{"compound": "NaCaScF6", "space_group": "P3", "method": "GGA-PBEsol", "remark": "doubtful", "conduction-band effective mass [m₀]": 5.22}
{"compound": "NaYRuH6", "space_group": "F-43m", "system": "-0.8% biaxial strain in the (111) plane", "method": "GGA-PBEsol", "cell volume per atom [Å³ per atom]": 9.2}
{"compound": "tetragonal ordered Mg0.4Zn0.6O", "space_group": "I-4m2, #119", "system": "biaxial ε_∥ = -3%, (001) plane", "method": "rigid-ion Morse (force field)", "cell volume per atom [Å³ per atom]": 11.7}
{"compound": "monoclinic MoTiSi2", "space_group": "C2/m, #12", "method": "WC", "calculated band gap [eV]": 0.00}
{"compound": "Ba2LaNbO6", "space_group": "C2/m", "method": "AM05", "calculated band gap [eV]": 3.05}
{"compound": "rhombohedral AlSc2Cs3Sb3H3", "space_group": "R3, #146", "method": "HSE", "conduction-band effective mass [m₀]": 1.01}
{"compound": "monoclinic ZnCu2SiS3Se", "space_group": "Cm, #8", "method": "r²SCAN", "conduction-band effective mass [m₀]": 0.21}
{"compound": "BiSbTe2Br2", "space_group": "Pm", "method": "RS-DDH", "calculated direct band gap [eV]": 1.523}